Calculated properties

Q: What does PBEsol with a finer k-mesh on r2SCAN+rVV10 geometries give for an MFM capacitor at V = 0 (film: Pca21 Hf0.5Zr0.5O2 (001), both electrodes: Mo (110)) (8 cation planes thick, ordered alloy, bcc Mo strained to fit the film, abrupt single-domain model, polarization counted from cubic fluorite, with 1/2 O removed for each outermost cation at its top interface, polarized away from the top interface) (remark: not checked against measurements; includes any change in the interface's reconstruction)?
A: The energy relative to the stoichiometric interface (O2 reference at 0 K, uncorrected) is 4.23 eV per O removed.